DFT-HSE06 run on KNa2AsI6 (R3), Ge substituting for As, 1 in 4 finished: calculated largest energy gap near the Fermi level = 2.203 eV, calculated E_gap (HOMO-LUMO) = 0.672 eV, net spin magnetization integrated over the cell = 1 μ_B, largest local magnetic moment (spin contribution) = 0.176 μ_B
DFT-HSE06 run on rhombohedral Lu2O3 (#167), S replacing O, 1 out of 18 finished: calculated largest energy gap near the Fermi level = 4.922 eV, calculated E_gap (HOMO-LUMO) = 4.922 eV; vs lab value: undoped Lu2O3 (cubic, Ia-3): band gap 5.8 eV
mBEEF run on LiBaPO4 (Cc), N substituting for O (site 2 of 4), 1 in 24 finished: calculated largest energy gap near the Fermi level = 3.527 eV, calculated E_gap (HOMO-LUMO) = 1.323 eV
HSE06+D3(BJ) run on trigonal InSbCl6 (#149), neutral interstitial He, 24-atom supercell finished: calculated largest energy gap near the Fermi level = 3.756 eV, calculated E_gap (HOMO-LUMO) = 3.756 eV